Computed values

According to PBE, Hf6ZrMoN4 (Imm2) has a density of 12.03 g/cm³, a mean distance to the nearest neighbour of 2.195 Å, a lattice constant a of 6.456 Å, a lattice constant b of 7.550 Å, a lattice constant c of 7.444 Å and a mean distance from Zr to its 3 nearest neighbours of 2.242 Å.
According to PBEsol, the (010) surface of HfNb2TiC4 (C2/m, No. 12) (7.9 Å thick film) has a density of states within about 0.2 eV of the Fermi level of 0.323 states/eV per atom.
According to PBE, Bi substituting for Sn in CdZnSnO4 (Pmma) (1 in 4) has a substitution energy of 2.1 eV.
At the r2SCAN+D3(BJ) level, SbGaSe2Te (Cm, No. 8) shows a density of states within about 0.2 eV of the Fermi level of 0.102 states/eV per atom.